ordered Mg0.5Cd0.5S (#166); r²SCAN; Mg-projected ⟨ωph⟩ 209 cm^-1; Cd-projected ⟨ωph⟩ 95 cm^-1; S-projected ⟨ωph⟩ 211 cm^-1
spinel zinc iron oxide; r²SCAN+U; Zn-projected ⟨ωph⟩ 183 cm^-1; Fe-projected ⟨ωph⟩ 248 cm^-1; O-projected ⟨ωph⟩ 443 cm^-1
manganese vanadium oxide (Mn2VO6) (#136); r²SCAN+U; Mn-projected ⟨ωph⟩ 326 cm^-1; V-projected ⟨ωph⟩ 298 cm^-1; O-projected ⟨ωph⟩ 473 cm^-1
strontium indium fluoride (Sr2InF7) (#14); r²SCAN; Sr-projected ⟨ωph⟩ 142 cm^-1; In-projected ⟨ωph⟩ 184 cm^-1; F-projected ⟨ωph⟩ 276 cm^-1
lanthanum aluminum selenide (LaAlSe2) (#6); r²SCAN; La-projected ⟨ωph⟩ 114 cm^-1; Al-projected ⟨ωph⟩ 238 cm^-1; Se-projected ⟨ωph⟩ 134 cm^-1
TbPS (Pnma); r²SCAN; Tb-projected ⟨ωph⟩ 114 cm^-1; P-projected ⟨ωph⟩ 270 cm^-1; S-projected ⟨ωph⟩ 256 cm^-1
Zn2Mn(PO4)2 (P21/c); r²SCAN+U; Zn-projected ⟨ωph⟩ 181 cm^-1; Mn-projected ⟨ωph⟩ 183 cm^-1; P-projected ⟨ωph⟩ 642 cm^-1; O-projected ⟨ωph⟩ 507 cm^-1
SrBaNF (#160); r²SCAN; Ba-projected ⟨ωph⟩ 101 cm^-1; Sr-projected ⟨ωph⟩ 131 cm^-1; N-projected ⟨ωph⟩ 321 cm^-1; F-projected ⟨ωph⟩ 158 cm^-1
MgSeO3·2H2O (P21/c); r²SCAN; Mg-projected ⟨ωph⟩ 316 cm^-1; H-projected ⟨ωph⟩ 1697 cm^-1; Se-projected ⟨ωph⟩ 260 cm^-1; O-projected ⟨ωph⟩ 425 cm^-1
strontium magnesium phosphide (Sr2Mg2P3) (#12); r²SCAN; Sr-projected ⟨ωph⟩ 113 cm^-1; Mg-projected ⟨ωph⟩ 249 cm^-1; P-projected ⟨ωph⟩ 232 cm^-1
C3H9AlO9 (#148); r²SCAN+rVV10; Al-projected ⟨ωph⟩ 425 cm^-1; H-projected ⟨ωph⟩ 1662 cm^-1; C-projected ⟨ωph⟩ 914 cm^-1; O-projected ⟨ωph⟩ 489 cm^-1
GaCdSbS (#160); r²SCAN+rVV10; Cd-projected ⟨ωph⟩ 94 cm^-1; Ga-projected ⟨ωph⟩ 175 cm^-1; Sb-projected ⟨ωph⟩ 132 cm^-1; S-projected ⟨ωph⟩ 240 cm^-1